Calculated properties

PET-OMat-S (machine-learned potential) predicts that CuHfIn (space group P6_3mc, No. 186) has an energy of formation of -0.15 eV/atom.